r2SCAN meta-GGA gives Cu3GaSe4 (I-42m) a Drude transport lifetime τtr at T = 300 K of 12.2 fs, a ρph(77 K) from Ziman's formula (r2SCAN, with any SOC correction) of 5.42 μΩ·cm, a ħω_p (r²SCAN) of 3.67 eV, a phonon-limited TCR at 300 K (r2SCAN, including any SOC correction) of 0.355 % per K, a ratio of worst-direction to best-direction resistivity in r2SCAN, after any SOC correction of 1.00 and a ρph(300 K) along the best-conducting direction (r2SCAN, SOC-corrected where applicable) of 29.78 μΩ·cm.